Within r2SCAN+rVV10 with HSE06 band edges, a Fe(110)/AlSb(110) Schottky contact (remark: this method failed a lab check: a barrier's change between two metals on one substrate) is found to have a Schottky barrier Φ_n of 0.826 eV and a Schottky barrier Φ_p of 0.728 eV.

Within r2SCAN+rVV10 with HSE06 band edges, Fm-3m NbN(100) on Fm-3m NaF(100) (remark: this method failed a lab check: a barrier's change between two metals on one substrate) is found to have a Schottky barrier Φ_n of 1.04 eV and a Schottky barrier Φ_p of 7.79 eV.

Within r2SCAN with HSE06 band edges, PtSi on GaAs(110) (remark: this method failed a lab check: a barrier's change between two contacts on one III–V crystal; this method failed a lab check: a barrier's change between two nitrides or other such compounds on Si or Ge) is found to have a Schottky barrier Φ_n of 0.652 eV and a Schottky barrier Φ_p of 0.574 eV.

I4/mcm TiSb2(110) on I41/amd ZrSiO4(110) was studied in r2SCAN+rVV10 with HSE06 band edges (remark: this method failed a lab check: a barrier's change between two metals on one substrate), where its Schottky barrier Φ_n equals 1.89 eV and its Schottky barrier Φ_p equals 4.60 eV.

Within r2SCAN+rVV10 with HSE06 band edges, a TmMg(110)/Ga2Te5(121) Schottky contact (remark: this method failed a lab check: a barrier's change between two metals on one substrate; 4f levels left out) is found to have a Schottky barrier Φ_n of 0.675 eV and a Schottky barrier Φ_p of 0.821 eV.

a TiAlN2(001) [rock salt (100)]/KMgF3(100) Schottky contact, coincidence cell 2 was studied in r2SCAN+rVV10 with HSE06 band edges (remark: this method failed a lab check: a barrier's change between two metals on one substrate), where its Schottky barrier Φ_n equals 1.36 eV and its Schottky barrier Φ_p equals 8.43 eV.

a LaH2(111)/LiF(100) Schottky contact was studied in r2SCAN+rVV10 with HSE06 band edges (remark: this method failed a lab check: a barrier's change between two metals on one substrate), where its Schottky barrier Φ_n equals 4.61 eV and its Schottky barrier Φ_p equals 7.24 eV.

Within r2SCAN+rVV10 with HSE06 band edges, a Zr2InN(0001)/zinc-blende BN(111)B Schottky contact, coincidence cell 2 (remark: this method failed a lab check: a barrier's change between two metals on one substrate) is found to have a Schottky barrier Φ_n of 2.07 eV and a Schottky barrier Φ_p of 3.72 eV.

Within r2SCAN+rVV10 with HSE06 band edges, a Dy(10-10)/LiF(100) Schottky contact (remark: this method failed a lab check: a barrier's change between two metals on one substrate; 4f levels left out) is found to have a Schottky barrier Φ_n of 4.06 eV and a Schottky barrier Φ_p of 7.79 eV.

a Hf5Te4(110)/Na2O(110) Schottky contact was studied in r2SCAN+rVV10 with HSE06 band edges (remark: this method failed a lab check: a barrier's change between two metals on one substrate), where its Schottky barrier Φ_n equals 0.265 eV and its Schottky barrier Φ_p equals 3.33 eV.

Within r2SCAN with HSE06 band edges, CdSe(000-1) contacted by NbSi2 (remark: this method failed a lab check: a barrier's change between two contacts on one III–V crystal; this method failed a lab check: a barrier's change between two nitrides or other such compounds on Si or Ge) is found to have a Schottky barrier Φ_n of -0.0667 eV and a Schottky barrier Φ_p of 1.48 eV.

Within r2SCAN+rVV10 with HSE06 band edges, a cubic TaN(100)/YF3(010) Schottky contact, coincidence cell 2 (remark: this method failed a lab check: a barrier's change between two metals on one substrate) is found to have a Schottky barrier Φ_n of 2.43 eV and a Schottky barrier Φ_p of 7.88 eV.